Calculations on AlCo$_{2}$Mn in P4$_{2}$/mmc with mBEEF yield an electron spin polarization in an energy window around E$_{F}$ of 37.59 % and a largest on-site spin moment of 3.185 μB. Calculations on Ga$_{2}$Ti$_{6}$C in Fm-3m with BLYP (remark: doubtful: the smearing may have much effect on the result) yield an electron spin polarization in an energy window around E$_{F}$ of -7.12 % and a largest on-site spin moment of 0.129 μB. Calculations on Sn$_{2}$Cu$_{2}$Ce in I4/mmm with HSE06 yield an electron spin polarization in an energy window around E$_{F}$ of -1.34 % and a largest on-site spin moment of 1.007 μB. With PBEsol, we obtain for Bi$_{2}$NiMn$_{6}$ in P-62m (-3% biaxial strain in the (10-10) plane, other dimensions held) (remark: doubtful) an electron spin polarization in an energy window around E$_{F}$ of 22.04 %. With PBEsol, we obtain for Cu$_{7}$Nb in Fm-3m (+1.6% biaxial strain in the (001) plane) an electron spin polarization in an energy window around E$_{F}$ of 25.56 %. Calculations on AgMn$_{4}$C$_{2}$As in P-6m2 with r2SCAN yield an electron spin polarization in an energy window around E$_{F}$ of -15.09 %, a Hill-averaged shear modulus G$_{H}$ of 64.19 GPa, a Hill-averaged Young's modulus of 164.0 GPa, a c$_{11}$ of 251.9 GPa, a c$_{12}$ of 106.2 GPa and a c$_{13}$ of 70.33 GPa. Calculations on SnCrSrPbO$_{6}$ in F-43m with GAM yield an electron spin polarization in an energy window around E$_{F}$ of 100 % and a largest on-site spin moment of 2.286 μB. With PBEsol, we obtain for Fe$_{2}$TiB$_{4}$ in Immm an electron spin polarization in an energy window around E$_{F}$ of -58.62 % and a largest on-site spin moment of 1.381 μB.